Calculated properties

compound, system, method, remark, "max. C depth relative to the highest host atom (positive below, negative above) [Å]", projectile–Si distance of closest approach [Å], largest recoil energy imparted to any one silicon atom of the target [eV]
p(2×2) asymmetric-dimer model of clean Si(100), "one impact of a neutral 25 eV C atom, normally incident on a substrate at 0 K, aimed 0.1 Å off the outermost silicon atom, along a line 0.10 Å from top-layer silicon and 1.82 Å from silicon 1.4 Å beneath the top", r2SCAN molecular dynamics, "one trajectory, not a mean", -0.99, 1.09, 21.44